Computed values

TlScF4 (C2/c) by r2SCAN shifted to the HSE06 gap -> threshold energy for direct absorption of 1 per micrometer 5.82 eV, calculated absorption onset relative to the band gap 0.31 eV, threshold energy for direct absorption of 10 per micrometer 5.91 eV, α at 589 nm (direct transitions only) 0.00 per μm, ideal solar cell efficiency η (thickness L = 0.5 μm, direct absorption) 0.0 %
(H3O)SO3Cl (Pnma) by r2SCAN+rVV10 shifted to the HSE06 gap -> threshold energy for direct absorption of 1 per micrometer 6.78 eV, calculated absorption onset relative to the band gap 0.38 eV, threshold energy for direct absorption of 10 per micrometer 7.11 eV, α at 589 nm (direct transitions only) 0.00 per μm, ideal solar cell efficiency η (thickness L = 0.5 μm, direct absorption) 0.0 %
CaNi2TeO6 (R3) by r2SCAN+U shifted to the HSE06 gap -> threshold energy for direct absorption of 1 per micrometer 4.40 eV, calculated absorption onset relative to the band gap 0.50 eV, threshold energy for direct absorption of 10 per micrometer 4.60 eV, α at 589 nm (direct transitions only) 0.00 per μm, ideal solar cell efficiency η (thickness L = 0.5 μm, direct absorption) 0.0 %
Cs3AgMg2Cl8 (P-3m1) by r2SCAN+rVV10 shifted to the HSE06 gap -> threshold energy for direct absorption of 1 per micrometer 6.14 eV, calculated absorption onset relative to the band gap 0.92 eV, threshold energy for direct absorption of 10 per micrometer 7.05 eV, α at 589 nm (direct transitions only) 0.00 per μm, ideal solar cell efficiency η (thickness L = 0.5 μm, direct absorption) 0.0 %
Lu2Ge2O7 (P-1) by r2SCAN shifted to the HSE06 gap -> threshold energy for direct absorption of 1 per micrometer 5.51 eV, calculated absorption onset relative to the band gap 0.20 eV, threshold energy for direct absorption of 10 per micrometer 6.69 eV, α at 589 nm (direct transitions only) 0.00 per μm, ideal solar cell efficiency η (thickness L = 0.5 μm, direct absorption) 0.0 %
SrSiN2 (P2_1/c) by r2SCAN shifted to the HSE06 gap -> threshold energy for direct absorption of 1 per micrometer 4.69 eV, calculated absorption onset relative to the band gap 0.62 eV, threshold energy for direct absorption of 10 per micrometer 5.23 eV, α at 589 nm (direct transitions only) 0.00 per μm, ideal solar cell efficiency η (thickness L = 0.5 μm, direct absorption) 0.0 %
LiAl(PO4)(OH) (P-1) by r2SCAN shifted to the HSE06 gap -> threshold energy for direct absorption of 1 per micrometer 8.82 eV, calculated absorption onset relative to the band gap 0.88 eV, threshold energy for direct absorption of 10 per micrometer 9.47 eV, α at 589 nm (direct transitions only) 0.00 per μm, ideal solar cell efficiency η (thickness L = 0.5 μm, direct absorption) 0.0 %
Cs3Cd2Br3Cl4 (Immm) by r2SCAN+rVV10 shifted to the HSE06 gap -> threshold energy for direct absorption of 1 per micrometer 3.51 eV, calculated absorption onset relative to the band gap 0.43 eV, threshold energy for direct absorption of 10 per micrometer 5.34 eV, α at 589 nm (direct transitions only) 0.00 per μm, ideal solar cell efficiency η (thickness L = 0.5 μm, direct absorption) 1.0 %
La4Ti3O12 (P-1) by r2SCAN shifted to the HSE06 gap -> threshold energy for direct absorption of 1 per micrometer 5.01 eV, calculated absorption onset relative to the band gap 0.15 eV, threshold energy for direct absorption of 10 per micrometer 5.28 eV, α at 589 nm (direct transitions only) 0.00 per μm, ideal solar cell efficiency η (thickness L = 0.5 μm, direct absorption) 0.0 %
wurtzite CuI by r2SCAN+rVV10 shifted to the HSE06 gap -> threshold energy for direct absorption of 1 per micrometer 2.81 eV, calculated absorption onset relative to the band gap 0.05 eV, threshold energy for direct absorption of 10 per micrometer 4.27 eV, α at 589 nm (direct transitions only) 0.00 per μm, ideal solar cell efficiency η (thickness L = 0.5 μm, direct absorption) 6.8 %
NaTaO3 (Cmcm) by r2SCAN shifted to the HSE06 gap -> threshold energy for direct absorption of 1 per micrometer 4.53 eV, calculated absorption onset relative to the band gap 0.62 eV, threshold energy for direct absorption of 10 per micrometer 4.75 eV, α at 589 nm (direct transitions only) 0.00 per μm, ideal solar cell efficiency η (thickness L = 0.5 μm, direct absorption) 0.0 %
Ti(N3)Cl3 (P-1) by r2SCAN+rVV10 shifted to the HSE06 gap -> threshold energy for direct absorption of 1 per micrometer 3.62 eV, calculated absorption onset relative to the band gap 0.06 eV, threshold energy for direct absorption of 10 per micrometer 3.72 eV, α at 589 nm (direct transitions only) 0.00 per μm, ideal solar cell efficiency η (thickness L = 0.5 μm, direct absorption) 0.8 %
Sr3Al3NbSi2O14 (P321) by r2SCAN shifted to the HSE06 gap -> threshold energy for direct absorption of 1 per micrometer 5.68 eV, calculated absorption onset relative to the band gap 0.03 eV, threshold energy for direct absorption of 10 per micrometer 5.69 eV, α at 589 nm (direct transitions only) 0.00 per μm, ideal solar cell efficiency η (thickness L = 0.5 μm, direct absorption) 0.0 %
CsRbLiI3 (Cmcm) by r2SCAN+rVV10 shifted to the HSE06 gap -> threshold energy for direct absorption of 1 per micrometer 5.05 eV, calculated absorption onset relative to the band gap 0.28 eV, threshold energy for direct absorption of 10 per micrometer 5.77 eV, α at 589 nm (direct transitions only) 0.00 per μm, ideal solar cell efficiency η (thickness L = 0.5 μm, direct absorption) 0.0 %
SrLaScO4 (I4mm) by r2SCAN shifted to the HSE06 gap -> threshold energy for direct absorption of 1 per micrometer 5.30 eV, calculated absorption onset relative to the band gap 0.45 eV, threshold energy for direct absorption of 10 per micrometer 6.03 eV, α at 589 nm (direct transitions only) 0.00 per μm, ideal solar cell efficiency η (thickness L = 0.5 μm, direct absorption) 0.0 %
Ba2Mn(BO3)2 (C2/m) by r2SCAN+U shifted to the HSE06 gap -> threshold energy for direct absorption of 1 per micrometer 5.67 eV, calculated absorption onset relative to the band gap 0.44 eV, threshold energy for direct absorption of 10 per micrometer 6.68 eV, α at 589 nm (direct transitions only) 0.00 per μm, ideal solar cell efficiency η (thickness L = 0.5 μm, direct absorption) 0.0 %
CsScP2S7 (C2) by r2SCAN+rVV10 shifted to the HSE06 gap -> threshold energy for direct absorption of 1 per micrometer 3.42 eV, calculated absorption onset relative to the band gap 0.29 eV, threshold energy for direct absorption of 10 per micrometer 3.95 eV, α at 589 nm (direct transitions only) 0.00 per μm, ideal solar cell efficiency η (thickness L = 0.5 μm, direct absorption) 1.9 %
ZnAl2(SeO3)4 (Pc) by r2SCAN shifted to the HSE06 gap -> threshold energy for direct absorption of 1 per micrometer 5.52 eV, calculated absorption onset relative to the band gap 0.08 eV, threshold energy for direct absorption of 10 per micrometer 5.98 eV, α at 589 nm (direct transitions only) 0.00 per μm, ideal solar cell efficiency η (thickness L = 0.5 μm, direct absorption) 0.0 %
Sr2IBrF2 (P4mm) by r2SCAN shifted to the HSE06 gap + spin-orbit coupling -> threshold energy for direct absorption of 1 per micrometer 5.66 eV, calculated absorption onset relative to the band gap 0.24 eV, threshold energy for direct absorption of 10 per micrometer 6.27 eV, α at 589 nm (direct transitions only) 0.00 per μm, ideal solar cell efficiency η (thickness L = 0.5 μm, direct absorption) 0.0 %
C9H12N4O2S (C2/m) by r2SCAN+rVV10 shifted to the HSE06 gap -> threshold energy for direct absorption of 1 per micrometer 4.15 eV, calculated absorption onset relative to the band gap 0.42 eV, threshold energy for direct absorption of 10 per micrometer 4.31 eV, α at 589 nm (direct transitions only) 0.00 per μm, ideal solar cell efficiency η (thickness L = 0.5 μm, direct absorption) 0.0 %
K4CaUSi4O14 (P-4n2) by r2SCAN shifted to the HSE06 gap -> threshold energy for direct absorption of 1 per micrometer 4.50 eV, calculated absorption onset relative to the band gap 0.38 eV, threshold energy for direct absorption of 10 per micrometer 4.86 eV, α at 589 nm (direct transitions only) 0.00 per μm, ideal solar cell efficiency η (thickness L = 0.5 μm, direct absorption) 0.0 %
HgFeHF6 (P1) by r2SCAN+U shifted to the HSE06 gap -> threshold energy for direct absorption of 1 per micrometer 4.82 eV, calculated absorption onset relative to the band gap 0.38 eV, threshold energy for direct absorption of 10 per micrometer 5.29 eV, α at 589 nm (direct transitions only) 0.00 per μm, ideal solar cell efficiency η (thickness L = 0.5 μm, direct absorption) 0.0 %
K(H2S)(SH) (Cmc2_1) by r2SCAN+rVV10 shifted to the HSE06 gap -> threshold energy for direct absorption of 1 per micrometer 4.89 eV, calculated absorption onset relative to the band gap 0.12 eV, threshold energy for direct absorption of 10 per micrometer 5.01 eV, α at 589 nm (direct transitions only) 0.00 per μm, ideal solar cell efficiency η (thickness L = 0.5 μm, direct absorption) 0.0 %
C10H14N8NiO2 (C2/m) by r2SCAN+rVV10 shifted to the HSE06 gap -> threshold energy for direct absorption of 1 per micrometer 5.39 eV, calculated absorption onset relative to the band gap 0.52 eV, threshold energy for direct absorption of 10 per micrometer 6.01 eV, α at 589 nm (direct transitions only) 0.00 per μm, ideal solar cell efficiency η (thickness L = 0.5 μm, direct absorption) 0.0 %